Simulation summary

According to unimolecular rate theory on PBE0-D3(BJ), gaseous WO3 (10 Pa in 100 Pa of N2) (remark: the same calculation in ωB97M-V missed its lab check on main-group rates; the fastest channel needs a change of spin, so may be far slower) has a log10 of an upper bound on the total one-step unimolecular decomposition rate in s⁻¹ (100 °C) of -67.3, a log10 of an upper bound on the total one-step unimolecular decomposition rate in s⁻¹ (200 °C) of -50.3, a log10 of an upper bound on the total one-step unimolecular decomposition rate in s⁻¹ (300 °C) of -39.3 and a log10 of an upper bound on the total one-step unimolecular decomposition rate in s⁻¹ (400 °C) of -31.6.
According to unimolecular rate theory on PBE0-D3(BJ), gaseous Ru(C6H6)(tmm) (10 Pa in 100 Pa of N2, tmm: trimethylenemethane) (remark: the same calculation in ωB97M-V missed its lab check on main-group rates) has a log10 of an upper bound on the total one-step unimolecular decomposition rate in s⁻¹ (100 °C) of -20.7, a log10 of an upper bound on the total one-step unimolecular decomposition rate in s⁻¹ (200 °C) of -12.4, a log10 of an upper bound on the total one-step unimolecular decomposition rate in s⁻¹ (300 °C) of -7.0, a log10 of an upper bound on the total one-step unimolecular decomposition rate in s⁻¹ (400 °C) of -3.2 and a temperature at which an upper bound on the total one-step unimolecular decomposition rate reaches 0.01 s⁻¹ of 440 °C.